Calculated properties

Within r²SCAN, Sn$_2$Cd$_2$Se$_3$Te (Pm) is found to have a formation energy per atom of -0.41 eV per atom.